## In2NiPd (Pmmm, No. 47), Pmmm ordered phase
optB86b-vdW results
electronic DOS in a window of about ±0.4 eV centered on the Fermi energy: 0.427 states/eV per atom

## GeMn16Sn (C2/m, No. 12), under uniaxial strain of +3.6% in the [010] direction
TM results
remark: doubtful: the average over energy may be far from the value at the Fermi level itself, and can even change the other way
electronic DOS in a window of about ±0.4 eV centered on the Fermi energy: 1.182 states/eV per atom

## C3Te2 (Cmce, No. 64), under an applied pressure of 2 GPa
r²SCAN+D4 results
electronic DOS in a window of about ±0.4 eV centered on the Fermi energy: 0.212 states/eV per atom

## AlGaNp (P6/mmm, No. 191)
optB86b-vdW results
electronic DOS in a window of about ±0.4 eV centered on the Fermi energy: 1.578 states/eV per atom
spin polarization near E_F: 32.78 %
largest local magnetic moment (spin contribution): 3.587 μB

## Ni2S7Sc2 (Fd-3m, No. 227)
MGGAC results
electronic DOS in a window of about ±0.4 eV centered on the Fermi energy: 0.272 states/eV per atom

## Cd5S2Se2Te (P-1, No. 2)
DFT-LDA results
electronic DOS in a window of about ±0.4 eV centered on the Fermi energy: 0.206 states/eV per atom

## Pt2Sn2TaTe10 (C2/m, No. 12)
DFT-LDA results
electronic DOS in a window of about ±0.4 eV centered on the Fermi energy: 0.509 states/eV per atom

## C2P13 (R-3m, No. 166)
SCAN+rVV10 results
electronic DOS in a window of about ±0.4 eV centered on the Fermi energy: 0.372 states/eV per atom

## Co2FeNiPd (P1, No. 1)
DFT (PBEsol) results
electronic DOS in a window of about ±0.4 eV centered on the Fermi energy: 1.062 states/eV per atom
spin polarization near E_F: -56.47 %
largest local magnetic moment (spin contribution): 2.607 μB
E_rel (reference: P-1 ordering, 80% unlike pairs): 7.017 meV per atom

## Pd2SbSn (Amm2, No. 38)
DFT (PBEsol) results
remark: doubtful
electronic DOS in a window of about ±0.4 eV centered on the Fermi energy: 0.358 states/eV per atom

## Al6Cu4IrNi (P4mm, No. 99), with the lattice vectors of Ru4IrNiAl6
r2SCAN meta-GGA results
electronic DOS in a window of about ±0.4 eV centered on the Fermi energy: 0.250 states/eV per atom

## CrSe4Zn3 (P-43m, No. 215), ferromagnetic (110) planes stacked antiferromagnetically
r2SCAN meta-GGA results
electronic DOS in a window of about ±0.4 eV centered on the Fermi energy: 0.498 states/eV per atom
largest local magnetic moment (spin contribution): 3.631 μB

## TaMo3Se6Te2 (P3m1)
HSE06+D3(BJ) results
electronic DOS in a window of about ±0.4 eV centered on the Fermi energy: 0.141 states/eV per atom
spin polarization near E_F: -2.60 %
largest local magnetic moment (spin contribution): 0.420 μB

## BiGdPd (P4_2/mmc, No. 131)
DFT (PBEsol) results
electronic DOS in a window of about ±0.4 eV centered on the Fermi energy: 2.072 states/eV per atom
spin polarization near E_F: -71.35 %
largest local magnetic moment (spin contribution): 6.829 μB
ΔE relative to the F-43m configuration: 362.5 meV per atom

## HfPt2Se8V (P2/m, No. 10), moments aligned ferromagnetically
rev-vdW-DF2 results
electronic DOS in a window of about ±0.4 eV centered on the Fermi energy: 0.427 states/eV per atom
spin polarization near E_F: 43.84 %
largest local magnetic moment (spin contribution): 1.296 μB

## AlS3Ti (Pnma, No. 62)
r2SCAN meta-GGA results
electronic DOS in a window of about ±0.4 eV centered on the Fermi energy: 0.325 states/eV per atom
spin polarization near E_F: 99.19 %
largest local magnetic moment (spin contribution): 0.901 μB

## FeMoSe4 (P2/c, No. 13)
AM05 results
electronic DOS in a window of about ±0.4 eV centered on the Fermi energy: 0.575 states/eV per atom

## HfMn3Zn8 (P3m1, No. 156)
WC results
electronic DOS in a window of about ±0.4 eV centered on the Fermi energy: 0.615 states/eV per atom
spin polarization near E_F: -58.66 %
largest local magnetic moment (spin contribution): 3.838 μB

## Zr4TiTaN6 (Amm2), -1% biaxial strain in the (100) plane
r2SCAN meta-GGA results
electronic DOS in a window of about ±0.4 eV centered on the Fermi energy: 0.333 states/eV per atom
elastic strain energy: 4.603 meV per atom
average in-plane normal stress (+ tensile, − compressive): -6.242 GPa

## HfNi3P4PdTi2 (Pm, No. 6)
optB88-vdW results
electronic DOS in a window of about ±0.4 eV centered on the Fermi energy: 0.382 states/eV per atom

## C10H12Cl2AgN4O2 (P-1), at 6 GPa
r²SCAN+D3(BJ)-ATM results
remark: doubtful: the average over energy may be far from the value at the Fermi level itself, and can even change the other way
electronic DOS in a window of about ±0.4 eV centered on the Fermi energy: 0.086 states/eV per atom

## Al3In3N3P2Sb (Pmm2, No. 25), (100) biaxial strain, ε = +0.5%
AM05 results
electronic DOS in a window of about ±0.4 eV centered on the Fermi energy: 0.250 states/eV per atom

## ReO3-type F3Fe (Pm-3m, No. 221), 90-degree spiral spin configuration
DFT (PBEsol) results
remark: doubtful
electronic DOS in a window of about ±0.4 eV centered on the Fermi energy: 0.305 states/eV per atom

## Ge8PdPt3 (Pm-3m, No. 221)
TM results
electronic DOS in a window of about ±0.4 eV centered on the Fermi energy: 0.483 states/eV per atom